DFT results

| Formula | Symmetry | Case | Functional | Linear thermal expansion coefficient at 300 K from molecular dynamics with a universal interatomic potential [ppm/K] |
|---|---|---|---|---|
| Hf4N3 | R-3m | temperature: 1600 | PET-MAD, by classical dynamics at 300 K | 9.0 |
| PdCrO2 | R-3m | temperature: 1600 | PET-OMat, by classical dynamics at 300 K | 9.7 |